TaAuCa2O6 (P21/m) | G0W0 from r²SCAN | theoretical minimum direct gap minus fundamental gap from G0W0, excluding exciton binding 0.13 eV
PbGeO3 (R-3) | G0W0 from r²SCAN | theoretical minimum direct gap minus fundamental gap from G0W0, excluding exciton binding 0.19 eV